Simulation summary

When the reaction O-H* + Ru(chd)(CO)3 → O-Ru(CO)3(chd·H)* (Ru(chd)(CO)3 = tricarbonyl(1,3-cyclohexadiene)ruthenium) on model SiOCH: methylated a-SiO2, 2.8 Si-CH3 nm⁻², 1.4 OH nm⁻² (cell footprint 1.45 nm²) is calculated with ωB97M-V//r²SCAN+rVV10 (remark: not checked against measurements; one patch of a glass that a learned potential made; the slab may have a lower form), the final-state energy with products adsorbed, relative to reactants at infinite separation is -0.49 eV.
We ran harmonic transition-state theory on r²SCAN+rVV10//rev-vdW-DF2 on the elementary step SiF4* + * → SiF3* + F* on Mo(111) (remark: the same calculation in rev-vdW-DF2 missed its lab check on barriers; DFT didn't follow the whole path) and found that its log10 of the rate constant of the forward reaction in s⁻¹ at 200 °C is 11.7, its log10 of the rate constant of the forward reaction in s⁻¹ at 300 °C is 11.8, its log10 of the rate constant of the forward reaction in s⁻¹ at 400 °C is 11.9, its log10 of the reverse rate constant in s⁻¹ at 300 °C, per site at unit coverages is -2.7 and its log10 of the probability of reaction per surface impingement from the gas at 300 °C is 0.0.
We ran PBE0-D3(BJ) on the gas-phase reaction Zr(OEt)4 → Zr(OH)(OEt)3 + C2H4 and found that its absolute wavenumber of the transition state's imaginary normal mode is 1977 cm-1, its d_TS(C-H), breaking bond is 1.415 Å, its d_TS(O-C), breaking bond is 1.847 Å and its interatomic distance between oxygen and hydrogen in the transition state, for the bond that forms is 1.242 Å.
We ran rev-vdW-DF2//r²SCAN+rVV10 on the etch step *Hf + *OH + HF(g) + NH3(g) → *Hf-F + H2O(g) + NH3(g) (HF turning OH into H2O, with NH3 as the proton's relay) on aminated (001) surface of monoclinic HfO2, with 3.8 bridging NH2 and 3.8 bridging OH per nm² (simulation cell with a 1.06 nm² cross-section parallel to the surface) (remark: not checked against measurements; the surface is metastable, as it has a lower form) and found that its ΔE_co-ads of the two molecules prior to reaction (negative means binding) is -1.61 eV.